oxygen vacancy (V_O) in amorphous InGaZnO₄ quenched at 3 K/ps, 168-atom sample no. 1 by HISS + transition-state theory with r2SCAN prefactors (remark: a learned potential made the glass; not checked against measurements; the highest saddle's energy is only estimated) -> lg(D / cm² s⁻¹) at 100 °C for q = +2 -24.1, lg(D / cm² s⁻¹) at 200 °C for q = +2 -19.0, lg(D / cm² s⁻¹) at 300 °C for q = +2 -15.6, lg(D / cm² s⁻¹) at 400 °C for q = +2 -13.3
an O vacancy in amorphous Ga2O3, 180-atom sample no. 3 by HSE06 + transition-state theory with r2SCAN prefactors (remark: a learned potential made the glass; not checked against measurements) -> log10 defect diffusivity (cm²/s), 100 °C, E_F at conduction band minimum, trapping at q = 0 -31.3, log10 defect diffusivity (cm²/s), 200 °C, E_F at conduction band minimum, trapping at q = 0 -25.1, log10 defect diffusivity (cm²/s), 300 °C, E_F at conduction band minimum, trapping at q = 0 -21.0, log10 defect diffusivity (cm²/s), 400 °C, E_F at conduction band minimum, trapping at q = 0 -18.1
V_O in a-Ga-Zn-O (Ga:Zn = 1:2), 156-atom sample no. 7 by r2SCAN + transition-state theory (remark: a learned potential made the glass; not checked against measurements; corrected for the glass's own relaxation) -> log10 defect diffusivity (cm²/s), 100 °C, E_F at conduction band minimum, trapping at q = 0 -18.6, log10 defect diffusivity (cm²/s), 200 °C, E_F at conduction band minimum, trapping at q = 0 -14.8, log10 defect diffusivity (cm²/s), 300 °C, E_F at conduction band minimum, trapping at q = 0 -12.4, log10 defect diffusivity (cm²/s), 400 °C, E_F at conduction band minimum, trapping at q = 0 -10.6
H at an interstitial site in amorphous In-Ga-Zn oxide (In:Ga:Zn = 2:1:3 at. ratio), 162-atom sample no. 3 by r2SCAN + transition-state theory (remark: a learned potential made the glass; the activation energy is too high, to judge by measurements) -> lg(D / cm² s⁻¹) at 100 °C for q = +1 -15.9, lg(D / cm² s⁻¹) at 200 °C for q = +1 -12.8, lg(D / cm² s⁻¹) at 300 °C for q = +1 -10.7, lg(D / cm² s⁻¹) at 400 °C for q = +1 -9.3
V_O in a-Ga-Zn-O (Ga:Zn = 2:1), 168-atom sample no. 5 by HISS + transition-state theory with r2SCAN prefactors (remark: a learned potential made the glass; not checked against measurements; a lower path may be missing) -> lg(D / cm² s⁻¹) at 100 °C for q = +2 -25.1, lg(D / cm² s⁻¹) at 200 °C for q = +2 -20.2, lg(D / cm² s⁻¹) at 300 °C for q = +2 -17.1, lg(D / cm² s⁻¹) at 400 °C for q = +2 -14.9
vacant O site in amorphous In–Ga–Zn oxide (In:Ga:Zn = 4:2:3), mean over samples by HSE06 (relaxed in HSE06) + transition-state theory with r2SCAN prefactors (remark: a learned potential made the glass; not checked against measurements) -> lg(D / cm² s⁻¹) at 100 °C for q = +2 -19.9, lg(D / cm² s⁻¹) at 200 °C for q = +2 -15.8, lg(D / cm² s⁻¹) at 300 °C for q = +2 -13.2, lg(D / cm² s⁻¹) at 400 °C for q = +2 -11.4
a-In₂O₃:H_i, 180-atom sample no. 1 by HSE06 (relaxed in HSE06) + transition-state theory with r2SCAN prefactors (remark: a learned potential made the glass; the activation energy is too high, to judge by measurements) -> lg(D / cm² s⁻¹) at 100 °C for q = +1 -16.4, lg(D / cm² s⁻¹) at 200 °C for q = +1 -13.4, lg(D / cm² s⁻¹) at 300 °C for q = +1 -11.4, lg(D / cm² s⁻¹) at 400 °C for q = +1 -10.1
interstitial H in amorphous In-Zn oxide (In:Zn = 1:2), 156-atom sample no. 1 by r2SCAN + transition-state theory (remark: a learned potential made the glass; the activation energy is too high, to judge by measurements) -> lg(D / cm² s⁻¹) at 100 °C for q = +1 -16.6, lg(D / cm² s⁻¹) at 200 °C for q = +1 -13.4, lg(D / cm² s⁻¹) at 300 °C for q = +1 -11.3, lg(D / cm² s⁻¹) at 400 °C for q = +1 -9.8